With Boltzmann equation in r2SCAN+U, we obtain for ZrWO4 (I41/amd) (remark: without scattering by spins) a κL,max/κL,min at 300 K from the r²SCAN+U phonon BTE of 1.02, a lowest directional κL at 300 K (r2SCAN+U, phonon BTE) of 14.37 W/mK and a r2SCAN+U BTE lattice thermal conductivity κ_lat at 300 K, averaged over x, y and z of 14.48 W/mK.